Compound, Functional, Remark, "Ead, free-atom reference (negative for exothermic adsorption) [eV]"
single Co adatom on Mo(110) with Cr in a quarter of its top layer, RPBE, the same calculation in r2SCAN+rVV10 missed its lab check on metal adatoms; functionals disagree on its spin; the added element's arrangement is assumed, -4.040
a single Ni adatom on Cu(110) under 3% of biaxial compression, r2SCAN+rVV10, this method missed its lab check on metal adatoms, -3.805
single palladium adatom on a bare InAs(110) surface, r2SCAN+rVV10, "this method missed its lab check on metal adatoms; the adatom is metastable, as it's lower once it enters or rearranges the surface; it lies within the top layers, so is no ordinary adatom", -3.697
isolated Cr adatom on single-layer MoSe₂, rev-vdW-DF2, the same calculation in r2SCAN+rVV10 missed its lab check on metal adatoms; a closer site of lower spin may have been missed, -1.143